Formula & Space group & Theory & Magnetization M [Bohr magnetons per atom] \\
\hline
NiKNaF$_4$ & I4mm, no. 107 & LDA+U & 0.29 \\